First-principles data

β-Si3N4(0001) with 6.0 NH2 and 6.0 NH per nm², reaction Ga-N-H* + TiCl4 → Ga-N-TiCl3* + HCl (next cycle's ligand exchange; following N-H* + GaMe3 → N-GaMe2* + CH4 and then N-GaMe2* + NH3 → N-GaMe(NH2)* + CH4 and then N-GaMe(NH2)* + NH3 → N-Ga(NH2)2* + CH4; the grafted Ga is bonded to one N and one NH2 of the surface), 1.50 nm² cell
functional: HSE06-D3(BJ)//r2SCAN+rVV10
calculated HOMO–LUMO gap of the thin slab before reaction (including surface states): 4.24 eV
energy of the slab's highest occupied state with respect to vacuum prior to reaction: -5.10 eV
lowest unoccupied eigenvalue of the slab prior to the step (E_vac = 0): -0.86 eV
calculated thin-slab Eg including surface states after reaction and desorption of any gaseous byproduct: 3.35 eV
E_HOMO (slab, vs. vacuum, after reaction, any gas product removed): -6.31 eV
E_LUMO − E_vac of the slab after reaction, with any gaseous byproduct removed: -2.95 eV

Si(100)-2×1 surface with one OH and one H per dimer and all OH groups aligned on one side of the row, reaction O-H* + O-SiH(NMe2)2* → (O)2SiH(NMe2)* + HNMe2 (later ligand exchange; following O-H* + SiH(NMe2)3 → O-SiH(NMe2)2* + HNMe2; the grafted Si is bonded to one O of the surface), 1.18 nm² surface cell
functional: HSE06-D3(BJ)//r2SCAN+rVV10
remark: its k-points omit Γ, so the gap may be too wide; may be largely strain
calculated thin-slab Eg including surface states after reaction and desorption of any gaseous byproduct: 1.99 eV
E_HOMO (slab, vs. vacuum, after reaction, any gas product removed): -5.14 eV
E_LUMO − E_vac of the slab after reaction, with any gaseous byproduct removed: -3.15 eV

amorphous SiO₂ with a free OH density of 1.4 nm⁻², etch step (*O)3SiF + HF(g) + H2O(g) → (*O)2SiF2 + *OH + H2O(g) (HF breaking the Si-O back bond, with H2O as the proton's relay), cleavage of the 1.65 Å bond of the Si initially coordinated by F at 1.58 Å and O at 1.63, 1.63 and 1.65 Å, cell area 1.45 nm²
functional: r2SCAN+rVV10
remark: one patch of a glass that a learned potential made; one site of one small amorphous model; other bonds change too; the surface is metastable, as it has a lower form
calculated band gap Eg of the thin slab after reaction (surface states included, any gas-phase product removed): 5.84 eV